First-principles data

sapphire (aluminum oxide), Ni<sub>i</sub> defect, q = +2, S = 2/2, without phonon–carrier scattering, orientational average | PBEsol (partly with r²SCAN force constants) + T-matrix and Boltzmann transport (remark: the same calculation in r2SCAN missed its lab check on dopants that give free carriers; the defect's scattering is probably a little low; leaves out scattering by the defect's spin or reorientation) | phonon thermal conductivity at 300 K and a defect density of 1 × 10¹⁷ cm⁻³: 36.4 W m⁻¹ K⁻¹ | 300 K lattice thermal conductivity at a defect density of 1E18 cm-3: 36.3 W m⁻¹ K⁻¹ | lattice thermal conductivity at 300 K for a defect concentration of 1 × 10¹⁹ cm⁻³: 35.2 W m⁻¹ K⁻¹ | phononic thermal conductivity at 300 K with 1 × 10²⁰ defects per cubic centimeter: 28.3 W m⁻¹ K⁻¹ | lattice thermal conductivity κ<sub>L</sub> (300 K, 1e21 defects/cm³): 15.0 W m⁻¹ K⁻¹
4H-silicon carbide, Ge<sub>C</sub> defect, 4H phase, 1×10²⁰ defects/cm³ on C h sites, +2 charge state, spin moment 2 μ<sub>B</sub> each, excluding scattering by free carriers | HSE06 (partly with r²SCAN force constants) + T-matrix and Boltzmann transport (remark: the same calculation in r2SCAN missed its lab check on dopants that give free carriers; the defect's scattering is probably a little low; leaves out scattering by the defect's spin or reorientation; rough, as its electronic state depends on the k-points; the force constants are rough) | κ<sub>lat</sub> perpendicular to c at 300 K: 80.6 W m⁻¹ K⁻¹ | c-axis lattice thermal conductivity κ<sub>L</sub> at 300 K: 67.5 W m⁻¹ K⁻¹